1. TiN(100) (clean surface), full inhibitor layer of trimethoxy(phenyl)silane (bound by SiPh(OMe)3 → SiC8H11O2* + CH3O*), inhibitor coverage 1.1 nm⁻² (molecules), 1.78 nm² cell: r2SCAN+rVV10 (remark: the full layer's count is a toss-up) widest opening diameter with the most weakly bound molecule removed 8.6 Å, van der Waals surface coverage 0.79, diameter of the largest gap in the layer 3.3 Å, mean thickness of the molecular layer, from the surface to each molecule's top atom 4.3 Å
2. clean W(110), full inhibitor layer of pyrrole (bound by pyrrole → C4H4N* + ½ H2), inhibitor coverage 4.7 nm⁻² (molecules), 1.48 nm² cell: r2SCAN+rVV10 (remark: the full layer is unfavourable at 200 °C and 100 Pa) widest opening diameter with the most weakly bound molecule removed 3.0 Å, van der Waals surface coverage 0.97, diameter of the largest gap in the layer 0.9 Å, mean thickness of the molecular layer, from the surface to each molecule's top atom 4.0 Å
3. clean Ru(0001), full inhibitor layer of hexafluoroacetylacetone (enol) (bound by Hhfac → C5HO2F6* + ½ H2), inhibitor coverage 2.5 nm⁻² (molecules), 1.57 nm² cell: r2SCAN+rVV10 widest opening diameter with the most weakly bound molecule removed 3.4 Å, van der Waals surface coverage 0.97, diameter of the largest gap in the layer 0.8 Å, mean thickness of the molecular layer, from the surface to each molecule's top atom 4.5 Å
4. amorphous HfO2 with 6.7 OH per nm², full inhibitor layer of isopropanol (bound by iPrOH + OH* → C3H7O* + H2O), 1.19 nm² cell, 5.0 molecules per nm²: r2SCAN+rVV10 (remark: one patch of a glass that a learned potential made; the full layer is unfavourable at 200 °C and 100 Pa) widest opening diameter with the most weakly bound molecule removed 1.9 Å, van der Waals surface coverage 0.91, diameter of the largest gap in the layer 1.8 Å, mean thickness of the molecular layer, from the surface to each molecule's top atom 2.8 Å